First-principles data

Within GGA-PBEsol, ZrGeO4 in P4/nbm, #125 (biaxial ε_∥ = +1%, (001) plane) is found to have an energy relative to the unstrained cell of 2.749 meV/atom and a mean in-plane stress, positive in tension of 4.231 GPa. CdSe in P42/mnm, #136 (biaxial ε_∥ = +3%, (100) plane) was studied in PET-OMat-S (machine-learned potential), where its energy relative to the unstrained cell equals 8.713 meV/atom and its mean in-plane stress, positive in tension equals 1.555 GPa.